Simulation summary

formula; case; functional; remark; segregation energy at the most stable site, relative to the most stable site in bulk Cu (negative = bound) [eV]
silicon at the (001) twist boundary (Σ5) of fcc copper; 1.56 solutes per nm² of boundary; GGA-PBEsol; the same calculation in r2SCAN missed its lab check; -0.15